Simulation summary

* elemental ruthenium (Ru) (P63/mmc), P_Ru at the unstable stacking fault along the 1/3[1-100] slip path on (0001): r2SCAN QTAIM charge of P in the site adjacent to the fault plane -0.38 e, nearest-neighbor distance of P on the site nearest the fault plane 2.545 angstrom, Bader charge of P far from the fault -0.37 e, nearest-neighbor distance of P far from the fault 2.619 angstrom, V_rel (far from the fault) -1.4 Å^3
* B-diniobium pentoxide, interstitial Na atom, with the pure elements as reservoirs: HSE06 (remark: a lower state may be missing; not checked against measurements) defect formation energy with E_F halfway between the VBM and CBM -2.22 eV, most stable charge state with the Fermi level at midgap 1 e, defect formation energy ΔH_D,q (q = +1, E_F = E_V) -4.30 eV, defect formation energy ΔH_D,q (q = 0, E_F = E_V) -0.31 eV
* titanium(III) nitride (TiN) (Fm-3m), vacancy-mediated migration of Ni, on N's site, paired with a vacancy of N: r2SCAN Bader charge on Ni at the saddle point -0.97 e, local magnetic moment on Ni in the transition state 0.0 Bohr magnetons, saddle-point relaxation volume 13.7 Å^3, minimum Ni-N distance at the transition state 1.86 angstrom, minimum Ni-Ti distance at the transition state 2.24 angstrom
* amorphous HfO2, one Ne atom, at one cell's lowest site, centred 2.54 Å from the nearest atom of the undisturbed glass, closest contact Ne to O 2.60 Å: r²SCAN+rVV10 (remark: not checked against measurements; a learned potential made the glass) ΔE_sol (free gas → dissolved state, negative if exothermic) 0.05 eV, change in zero-point energy on dissolution 0.03 eV
* amorphous InGaZnO4 with a low mass density of 5.53 g cm⁻³, Ga atom (bonded to 4 O; 3.51 Å from the defect) at interstitial H (charge -1; as a hydroxyl; nearest metals Zn at 2.4 Å, Ga at 2.5 Å, In at 2.5 Å, In at 2.8 Å and Ga at 3.2 Å): LAK on r²SCAN geometries (remark: such values missed their lab check; a learned potential made the glass; metals trap two of the electrons, and in HSE06 such forms are almost never as stable as charge +1; includes a lasting rearrangement of the glass) ⁷¹Ga quadrupolar coupling constant C_Q -11.0 MHz
* SiH2OC(CF3)(CHC(CF3)(O))/Ir(211): rev-vdW-DF2 (remark: this method missed its lab check; a pose with a barely broken bond is lower; some starts fell apart, so it may be short-lived) formation energy w.r.t. H2O(g), CH4(g), SiH4(g), HF(g) and H2(g) 5.85 eV
* GaN(0001), with OH on three in four of the top Ga atoms and H2O on the rest, after adsorbing 7.6 HCl per nm², removal of one surface atom as NH3(g), 1.05 nm² cell: r²SCAN+rVV10 (remark: not checked against measurements; a rebuilt layer, which a real surface needn't reach; an upper bound; the polar slab has an unscreened field; the starting surface has a lower form) E_rem, lowest value among the sites found, any ligands sourced from the surface 1.41 eV
* Sb in place of one Si atom in the top plane of the Ru/Si-terminated CsCl-type RuSi(110) surface, Sb relaxes off the site: rev-vdW-DF2 (remark: this method missed its lab check on pure metals) E_form(Sb_Si) with respect to SbH3(g) − 3/2 H2(g) and solid Si -1.78 eV, ΔE_seg (this site minus the equivalent site at 4.2 Å depth) -2.80 eV
* gas-phase reaction NHCHCHNH → NHCHCNH + H: ωB97M(2)//PBE0-D3(BJ) (remark: not checked against measurements) enthalpy change for the reaction at 298 K 402.8 kJ/mol
* amorphous Ta2O5 with 4.7 OH per 100 Å² of surface, (cyclopentadienyl)trimethoxohafnium adsorbed, 1.27 nm² cell: ωB97M-V//r²SCAN+rVV10 (remark: not checked against measurements; includes a rearrangement of the surface; one patch of a glass that a learned potential made; the slab has a lower form) adsorption energy of the intact molecule, negative when bound -2.50 eV
* gaseous V(OMe), name: methoxovanadium: ωB97M-V without VV10//ωB97X-D3(BJ) dipole moment μ 1.44 D
* O2 occupying one selenium site in suspended monolayer GaSe: r²SCAN+rVV10 (remark: not checked against measurements) defect formation energy in the neutral charge state, with chemical potentials set by O2 gas and solid Se -3.98 eV
* organosilicate glass (SiCOH) with one methyl group to three Si (modelled as Si30C10O55H30), one H2O molecule, at one cell's bottleneck, centred 1.13 Å from the nearest atom of the undisturbed glass, closest contact H to O 1.84 Å: r²SCAN on r²SCAN+rVV10 geometries (remark: not checked against measurements; the glass is a bond-switching model) activation energy for permeation, from the gas phase to the top of the easiest path through the glass 0.24 eV, diffusion barrier (highest point on the lowest-barrier path through the glass, relative to the lowest-energy site) 0.56 eV
* hydroxylated α-Al2O3(0001) (15.3 bridging OH/nm²), Ga atom (in C2H6Ga; bonded to 2 C, and to 2 O of the surface) of the adsorbed product of the step O-H* + GaMe3 → O-GaMe2* + CH4, coverage 0.73 per nm²: PBEsol ΔSCF on r²SCAN+rVV10 geometries (remark: not checked against measurements; the product may have lower forms) Ga 2p3/2 binding energy shift relative to Ga bonded to 3 C in gas-phase trimethylgallium -1.89 eV
* gaseous Ru(O)H⁻, triplet, anion of: hydridooxoruthenium: ωB97X-D3(BJ) (remark: a ground state's spin is unsure) r(Ru-O) 1.686 angstrom, r(Ru-H) 1.631 angstrom, hydrogen–ruthenium–oxygen angle 114 °
* amorphous indium gallium oxide with an atomic In:Ga ratio of 3:1, In atom (with a share of the trapped electrons; neighbours O at 2.11, 2.15 and 2.17 Å; nearest metal In at 2.71 Å; 2.01 Å from the defect) at an O vacancy holding one H (charge -1; as H on metal; the missing O was bonded to 2 In and 1 Ga; nearest metals In at 2.0 Å, In at 2.0 Å, In at 3.4 Å, In at 3.4 Å and In at 3.5 Å): r2SCAN (remark: a learned potential made the glass; metals trap two of the electrons, and in HSE06 such forms are almost never as stable as charge +1) defect-induced increase in the s-electron population of the atom's sphere 0.22